When neutral v_Ge (site 3 of 3) in a sheet of germanium phosphide (GeP) (periodic cell with 36 atoms) is calculated with PBE, the height difference Δz between the highest and lowest atoms is 4.948 angstrom, the mean outward displacement of first-shell atoms from the defect site is -0.673 angstrom and the largest host-atom relaxation distance is 2.258 angstrom.

We ran PBE on F_O in a sheet of tin monoxide (SnO) (F doping level: 5.56%) and found that its height difference Δz between the highest and lowest atoms is 2.473 angstrom, its doped-site bond distance d_avg, averaged over the 4 nearest neighbours is 2.417 angstrom and its per-atom area change ΔA/A_0 is -0.158 %.

We ran PBE on a neutral Se-on-S antisite in a sheet of GeSSe (48-atom cell) and found that its height difference Δz between the highest and lowest atoms is 3.103 angstrom, its mean outward displacement of first-shell atoms from the defect site is 0.013 angstrom and its largest host-atom relaxation distance is 0.040 angstrom.

We ran PBEsol on I_Te in a sheet of BiSbSe2Te (I doping level: 25%) and found that its height difference Δz between the highest and lowest atoms is 7.222 angstrom, its doped-site bond distance d_avg, averaged over the 6 nearest neighbours is 3.272 angstrom and its per-atom area change ΔA/A_0 is 2.615 %.

When a (001)-oriented film of rubidium borohydride (RbBH4) (around 10 Å in thickness, indices relative to the ordered structure's axes, outermost H exchanged for F) is calculated with PBE, the height difference Δz between the highest and lowest atoms is 8.560 angstrom and the separation between a replacement atom and the closest atom in the rest of the thin film is 1.440 angstrom.

When a two-dimensional structure of monoclinic HfPt2SSe5 (Cm) (number of layers: 2) is calculated with PBE+D3(BJ) (remark: doubtful: the cells may differ in a second way, such as a distortion that only some of them made, so their differences needn't come from the stated change), the height difference Δz between the highest and lowest atoms is 8.969 angstrom and the mean layer spacing is 5.583 angstrom.

When a neutral Ni vacancy in a sheet of NiGa2S4 (28-atom cell) is calculated with PBE, the height difference Δz between the highest and lowest atoms is 9.119 angstrom, the mean outward displacement of first-shell atoms from the defect site is 0.012 angstrom and the largest host-atom relaxation distance is 0.092 angstrom.

We ran r2SCAN on Al_Ge in a sheet of ordered Sn0.5Ge0.5S0.5Se1.5 (Al doping level: 25%) and found that its height difference Δz between the highest and lowest atoms is 3.207 angstrom, its doped-site bond distance d_avg, averaged over the 6 nearest neighbours is 2.555 angstrom and its per-atom area change ΔA/A_0 is -1.331 %.

When In_Pt in a sheet of platinum diselenide (PtSe2) (In doping level: 14.3%) is calculated with PBEsol, the height difference Δz between the highest and lowest atoms is 2.791 angstrom, the doped-site bond distance d_avg, averaged over the 6 nearest neighbours is 2.725 angstrom and the per-atom area change ΔA/A_0 is 0.593 %.

We ran PBEsol on Se_P in a sheet of Zn2PBr (Se doping level: 25%) and found that its height difference Δz between the highest and lowest atoms is 3.632 angstrom, its doped-site bond distance d_avg, averaged over the 4 nearest neighbours is 2.456 angstrom and its per-atom area change ΔA/A_0 is 3.386 %.

We ran PBEsol on neutral v_Zr (site 2 of 2) in a sheet of Zr3S4Se2 (periodic cell with 27 atoms) and found that its height difference Δz between the highest and lowest atoms is 3.110 angstrom, its mean outward displacement of first-shell atoms from the defect site is 0.009 angstrom and its largest host-atom relaxation distance is 0.239 angstrom.

When neutral v_H (site 2 of 2) in a sheet of CaH4CdO4 (periodic cell with 20 atoms) is calculated with PBE, the height difference Δz between the highest and lowest atoms is 4.173 angstrom, the mean outward displacement of first-shell atoms from the defect site is 0.107 angstrom and the largest host-atom relaxation distance is 0.165 angstrom.

When Ge substituting for As in a sheet of TaAsBr (14.3% Ge) is calculated with PBE, the height difference Δz between the highest and lowest atoms is 3.531 angstrom, the doped-site bond distance d_avg, averaged over the 3 nearest neighbours is 2.595 angstrom and the per-atom area change ΔA/A_0 is 0.958 %.

We ran PBE on Cl_S (site 1 of 3) in a sheet of NbMoS3Se (Cl doping level: 5.56%) and found that its height difference Δz between the highest and lowest atoms is 3.373 angstrom, its doped-site bond distance d_avg, averaged over the 3 nearest neighbours is 2.538 angstrom and its per-atom area change ΔA/A_0 is -0.029 %.

We ran r2SCAN on neutral S_Se in a sheet of ordered GaSe0.5S0.5 (periodic cell with 36 atoms) and found that its height difference Δz between the highest and lowest atoms is 4.701 angstrom, its mean outward displacement of first-shell atoms from the defect site is -0.028 angstrom and its largest host-atom relaxation distance is 0.040 angstrom.

We ran r2SCAN on neutral v_Hf in a sheet of Hf2ZrS4Te2 (periodic cell with 36 atoms) and found that its height difference Δz between the highest and lowest atoms is 4.002 angstrom, its mean outward displacement of first-shell atoms from the defect site is 0.327 angstrom and its largest host-atom relaxation distance is 0.923 angstrom.

We ran rev-vdW-DF2 on a two-dimensional structure of brucite-type H2MnO2 (number of layers: 2) (remark: not the ground state) and found that its height difference Δz between the highest and lowest atoms is 8.720 angstrom and its mean layer spacing is 4.633 angstrom.

When Cl_Se (next to 1 Hf and 2 Ta) in a sheet of HfTaSe4 (in-plane strain ε_xx = ε_yy = -3%, 12.5% Cl) is calculated with PBE, the height difference Δz between the highest and lowest atoms is 3.562 angstrom, the doped-site bond distance d_avg, averaged over the 3 nearest neighbours is 2.641 angstrom and the per-atom area change ΔA/A_0 is 0.000 %.

We ran r2SCAN on Bi_Nb in a sheet of NbWSe4 (Bi doping level: 25%) and found that its height difference Δz between the highest and lowest atoms is 3.460 angstrom, its doped-site bond distance d_avg, averaged over the 6 nearest neighbours is 2.832 angstrom and its per-atom area change ΔA/A_0 is 3.647 %.

When neutral Sc_Ga in a sheet of ScGaS3 (periodic cell with 35 atoms) is calculated with PBE, the height difference Δz between the highest and lowest atoms is 6.112 angstrom, the mean outward displacement of first-shell atoms from the defect site is 0.117 angstrom and the largest host-atom relaxation distance is 0.168 angstrom.

We ran PBEsol on neutral v_Hf in a sheet of HfTaS2Te2 (periodic cell with 36 atoms) and found that its height difference Δz between the highest and lowest atoms is 3.885 angstrom, its mean outward displacement of first-shell atoms from the defect site is -0.112 angstrom and its largest host-atom relaxation distance is 0.245 angstrom.

We ran PBEsol on a neutral Te vacancy in a sheet of HfTe2 (36-atom cell) and found that its height difference Δz between the highest and lowest atoms is 3.773 angstrom, its mean outward displacement of first-shell atoms from the defect site is 0.400 angstrom and its largest host-atom relaxation distance is 0.403 angstrom.

When neutral v_S in a sheet of niobium disulfide (NbS2) (periodic cell with 36 atoms) is calculated with PBE, the height difference Δz between the highest and lowest atoms is 3.189 angstrom, the mean outward displacement of first-shell atoms from the defect site is 0.254 angstrom and the largest host-atom relaxation distance is 0.621 angstrom.

We ran PBE+D3(BJ) on a two-dimensional structure of monoclinic ordered Mg0.5Zn0.5H2O2 (P2/m) (1 monolayer) and found that its height difference Δz between the highest and lowest atoms is 4.023 angstrom, its unit cell dimension a is 3.180 angstrom and its lattice parameter b is 5.503 angstrom.